First-principles data

[PBEsol] NaGeP (P63mc): formation enthalpy = -0.29 eV per atom
[r²SCANh] Zr2TiPtS8 (P2/m), +2.4% uniaxial strain along [010]: calculated smallest valence-to-conduction band gap at the same k-point = 1.396 eV
[GLLB-SC] C7H10O5 (P21), at 3 GPa (remark: doubtful): hole conductivity effective mass (directional harmonic mean) = 7.415 mₑ
[PBEsol] vanadium platinum germanide VPt2Ge (I4/mmm) (remark: not the ground state): D_calc = 14.75 g/cm3, average nearest-neighbor distance = 2.705 angstrom, cell parameter a = 3.825 angstrom, unit-cell edge length c = 7.904 angstrom, mean distance d_avg of the 12 nearest atoms from the Pt site = 2.735 angstrom
[PET-MAD-S 1.6 (machine-learned potential)] indium scandium selenide InScSe2 (C2/m): average volume per atom = 26.1 Å^3/atom
[PET-OMat-S+D3(BJ) (machine-learned potential)] GaTlSSe (P3m1), +0.75% uniaxial strain along [1-100]: average volume per atom = 25.5 Å^3/atom
[r²SCAN+D3(BJ)] titanium tin niobium selenide TiSn2NbSe8 (P3m1), -1% biaxial strain in the (0001) plane: average volume per atom = 23.8 Å^3/atom
[HLE17] Y5ScSb6 (C2/m): DOS within ~0.4 eV of E_F = 0.125 states/eV per atom
[PBEsol] hafnium niobium cobalt silicide HfNbCoSi2 (C2/m), +1.5% biaxial strain in the (010) plane: DOS within ~0.2 eV of E_F = 0.610 states/eV per atom, strain energy = 5.937 meV atom⁻¹, direction-averaged in-plane stress σ_ip (positive for tension) = 4.231 GPa
[PBEsol] In8NAs4Sb3 (R3m): DOS within ~0.4 eV of E_F = 0.110 states/eV per atom
[HSE06] lithium magnesium platinum antimonide LiMgPtSb (F-43m): Poisson's ratio from the Hill-averaged bulk and shear moduli = 0.339, longitudinal sound speed in the polycrystalline material = 4.035 km/s, isotropic aggregate V_S = 1.990 km/s, Debye temperature (elastic) = 259.2 K
[r2SCAN] Zr2Pr2O5S2 (I4/mmm): maximum local spin moment = 1.852 μB